Computed values

Compound & Case & Theory & Remark & Result \\
\hline
Mn substituting for Mo at the tetragonal MoSi₂(110)/Ta-terminated WC-type TaN(0001) coincidence interface & one solute atom per 0.71 nm², matched at 4:9 surface cells, rotated by 0.1°, TaN strained by 2.8% and 2.5% & PBEsol & not checked against measurements; an idealized interface, with no sites tried inside the TaN & minimum segregation energy over all sites, relative to a substitutional site in bulk MoSi₂ (negative if bound) -0.82 eV \\
chlorine substituted on an Si site at the coincidence interface of tetragonal MoSi₂(110) with N-terminated wurtzite-structure AlN(000-1) & substituting for Si 0.9 Å from the interface plane, one solute atom per 0.71 nm², matched at 4:9 surface cells, rotated by 0.1°, AlN strained by -2.8% and -3.1% & r²SCAN & not checked against measurements; an idealized interface, with no sites tried inside the AlN & E_seg vs. substitutional solute in bulk MoSi₂ (E_seg < 0: segregation favored) -2.86 eV \\